Simulation summary

[HSE06] YbGeN2 (space group I-42d): calculated band gap = 1.8 eV
[r2SCAN] rhombohedral Y2Ir3In (space group R-3m): calculated band gap = 0.0 eV
[r2SCAN+rVV10] tetragonal Cr2Mn3 (space group I4/mmm): calculated band gap = 0.0 eV
[r2SCAN+U+rVV10] orthorhombic Co2Sb2O5 (space group Pbam): calculated band gap = 1.6 eV